Within DFT (r2SCAN), ScPt2Ga7 (space group I4/mmm) is found to have an electronic density of states near the Fermi level (within about 0.4 eV) of 0.257 states/eV per atom.